Computed values

1. magnesium bismuthate (space group Pnma, orthorhombic): r2SCAN bulk elastic modulus 49 GPa